{"formula": "TiTaMoB6", "sg": "R3m", "xc": "r²SCAN", "magnetic moment [μB per atom]": 0.0}
{"formula": "Mg-doped GaN (10^16 cm⁻³) grown at 1300 °C with an anion share of 0", "xc": "Our DFT code (r2SCAN)", "Fermi level at 300 K [eV]": 1.98, "acceptor level [eV]": 0.218}
{"formula": "RuLaSi3", "sg": "I4mm, no. 107", "xc": "r²SCAN", "formation energy [eV per atom]": -0.7}
{"formula": "Ga22In14N36:Ca (4 nm thick)", "xc": "VASP (HSE06 on PBE+U geometries)", "level above the valence edge [eV]": 0.4943, "log10 of the SRH lifetime [s]": -4.04, "internal quantum efficiency at 1000 A/cm² [%]": 40.0}